Computed values

Li₆PO₅I in F-43m, No. 216 by DFT (r2SCAN) -> computed band gap 6.08 eV
CuRh₄ in I4/m, No. 87 by DFT-LDA -> computed band gap 0.00 eV